| Compound | Symmetry | Case | Method | Remark | Result |
|---|---|---|---|---|---|
| TiPdSi2 | P21/m | Sn substituting for Si (9-fold site), 12.5% Sn | DFT-PBE | - | electronic DOS in a window of about ±0.4 eV centered on the Fermi energy 0.530 states/eV per atom |
| Ni7Au | Fm-3m | - | DFT-PBEsol | - | electronic DOS in a window of about ±0.4 eV centered on the Fermi energy 1.533 states/eV per atom; spin polarization near the Fermi level -61.32 %; largest single-site spin moment (m_max) 0.694 Bohr magnetons |
| L12 Cu3Au | Pm-3m | neutral Au-site vacancy, 32-atom supercell | DFT-PBE | - | electronic DOS in a window of about ±0.4 eV centered on the Fermi energy 0.298 states/eV per atom |
| WMo2CrN4 | P-3m1 | In substituting for Cr, 1 in 4 | LAK | - | electronic DOS in a window of about ±0.4 eV centered on the Fermi energy 0.393 states/eV per atom |
| TaSiC2 | P3m1 | Al-on-Si substitution (site 3 of 3), 11.1% Al substitution | DFT-PBEsol | - | electronic DOS in a window of about ±0.4 eV centered on the Fermi energy 0.290 states/eV per atom |
| TaMo3S6Se2 | Pm | N-on-S substitution (site 2 of 6), 1 out of 12 | PBE+D3(BJ) | doubtful | electronic DOS in a window of about ±0.4 eV centered on the Fermi energy 0.253 states/eV per atom |
| Hf2Ta3NbC6 | P2/m | - | DFT (LDA) | - | electronic DOS in a window of about ±0.4 eV centered on the Fermi energy 0.298 states/eV per atom |
| Ga2Al2N3As | Cm | neutral N self-interstitial, 32-atom supercell | DFT-PBE | - | electronic DOS in a window of about ±0.4 eV centered on the Fermi energy 0.108 states/eV per atom |
| Ni2P | P-62m | - | DFT-PBE | - | electronic DOS in a window of about ±0.4 eV centered on the Fermi energy 0.527 states/eV per atom |
| B2 AgCd | - | neutral Cd-site vacancy, 32-atom supercell | WC | - | electronic DOS in a window of about ±0.4 eV centered on the Fermi energy 0.289 states/eV per atom |
| PbSiGe2 | Pmm2 | - | DFT (LDA) | - | electronic DOS in a window of about ±0.4 eV centered on the Fermi energy 0.106 states/eV per atom |
| ZrP2 | Pnma | - | DFT-PBEsol | - | electronic DOS in a window of about ±0.4 eV centered on the Fermi energy 0.182 states/eV per atom |
| MgHf2N3I | P4/mmm | - | DFT-PBEsol | - | electronic DOS in a window of about ±0.4 eV centered on the Fermi energy 0.203 states/eV per atom |
| Na6GeSe | P-6m2 | neutral Na-site vacancy (9-fold site), 24-atom supercell | DFT-PBE | - | electronic DOS in a window of about ±0.4 eV centered on the Fermi energy 0.297 states/eV per atom |
| ordered Si0.5Sn0.5 | P3m1 | - | revPBE | - | electronic DOS in a window of about ±0.4 eV centered on the Fermi energy 0.158 states/eV per atom |
| Co3Ru | Pm-3m | - | AM05 | - | electronic DOS in a window of about ±0.4 eV centered on the Fermi energy 1.722 states/eV per atom; spin polarization near the Fermi level 1.93 %; largest single-site spin moment (m_max) 0.881 Bohr magnetons |
| TaNbCN | P3m1 | H-on-N substitution, 11.1% H substitution | DFT-PBE | - | electronic DOS in a window of about ±0.4 eV centered on the Fermi energy 0.462 states/eV per atom |
| Li2Si | R-3m | neutral Si-on-Li antisite (13-fold site), 24-atom supercell | revPBE | - | electronic DOS in a window of about ±0.4 eV centered on the Fermi energy 0.235 states/eV per atom |
| Mg2Mn2N | Cmmm | Cd substituting for Mn (12-fold site), 1 in 12 | DFT-PBE | - | electronic DOS in a window of about ±0.4 eV centered on the Fermi energy 0.617 states/eV per atom; spin polarization near the Fermi level -6.44 %; total magnetization of the cell 3.637 Bohr magnetons; largest single-site spin moment (m_max) 3.743 Bohr magnetons |
| MoSi2-type Hf2Cu | I4/mmm | neutral O interstitial, 27-atom cell | DFT-PBEsol | - | electronic DOS in a window of about ±0.4 eV centered on the Fermi energy 0.587 states/eV per atom |
| ScTaMo4 | F-43m | Pb-on-Ta substitution, 1 out of 4 | DFT-PBE | - | electronic DOS in a window of about ±0.4 eV centered on the Fermi energy 0.682 states/eV per atom |
| delta3-molybdenum mononitride | - | W-on-Mo substitution (site 2 of 2), 12.5% W substitution | DFT (r2SCAN) | - | electronic DOS in a window of about ±0.4 eV centered on the Fermi energy 0.380 states/eV per atom |
| GaSbSTe2 | Imm2 | - | DFT-PBE | - | electronic DOS in a window of about ±0.4 eV centered on the Fermi energy 0.348 states/eV per atom |
| Si4GeC3 | P-43m | - | rSCAN | doubtful | electronic DOS in a window of about ±0.4 eV centered on the Fermi energy 0.088 states/eV per atom |